When Cu3In2GaSe6 (C2) is calculated with HSE06 with spin-orbit coupling where it matters, averaged at 300 K, over all directions, the ⟨mh*⟩ (HSE06) is 0.75 m_0.
When HfGa8C7 (R-3m) is calculated with r2SCAN meta-GGA, the mass per unit volume is 6.93 g/cm3, the decomposition energy (negative if stable) is 393 meV atom⁻¹ and the energy of cohesion is 4.89 eV atom⁻¹.
When a Tb2PdGe2(31-3) slab (C2/m) is calculated with r2SCAN meta-GGA, the work function is 3.53 eV.
When Sr2GdOsO6 (C2/m) is calculated with r2SCAN meta-GGA, the mass per unit volume is 7.28 g/cm3, the decomposition energy (negative if stable) is 6 meV atom⁻¹ and the energy of cohesion is 5.97 eV atom⁻¹.
When SrTiN2 (P4/nmm) is calculated with r2SCAN meta-GGA, the mass per unit volume is 4.68 g/cm3, the decomposition energy (negative if stable) is -134 meV atom⁻¹ and the energy of cohesion is 5.62 eV atom⁻¹.
When CuTaO3 (C2/m) is calculated with GGA-PBEsol, the mass per unit volume is 7.04 g/cm3 and the decomposition energy (negative if stable) is 44 meV atom⁻¹.
We ran r²SCAN+rVV10 on a BaZn2O3(011) slab (Immm) (remark: about 1.4 eV more on a face of like energy) and found that its electron affinity χ from a semilocal functional is 1.00 eV and its ionization potential (semilocal DFT) is 3.10 eV.
When Ba3VO6 (Cmc21) is calculated with r2SCAN meta-GGA, the bulk modulus is 51 GPa.